{"compound": "orthorhombic RbGdMnS3", "space_group": "#63", "method": "r2SCAN+rVV10", "mean Bader charge (Rb) [e]": 0.83, "mean Bader charge (Gd) [e]": 1.91, "mean Bader charge (Mn) [e]": 1.12, "mean Bader charge (S) [e]": -1.29}
{"compound": "trigonal RbNaThBr6", "space_group": "#163", "method": "HSE06", "calculated least direct gap [eV]": 5.74, "calculated band gap with spin-orbit coupling [eV]": 5.56, "calculated least direct gap with spin-orbit coupling [eV]": 5.59}
{"compound": "TiNiSi-type ScRuSi", "method": "r2SCAN", "electrons per atom (filled shells, Sc 3d)": 1.8, "band centre from the Fermi level (filled shells, Sc 3d) [eV]": -1.99, "electrons per atom (filled shells, Ru 4d)": 7.6, "band centre from the Fermi level (filled shells, Ru 4d) [eV]": -2.42, "electrons per atom (filled shells, Si 3p)": 2.9, "band centre from the Fermi level (filled shells, Si 3p) [eV]": -3.36}
{"compound": "orthorhombic NiPdTe", "space_group": "#62", "method": "r2SCAN", "shear modulus [GPa]": 40.8, "Young's modulus [GPa]": 111, "Poisson ratio": 0.36, "density [g/cm³]": 9.75, "hydrostatic bulk modulus [GPa]": 129, "universal anisotropy index": 0.29}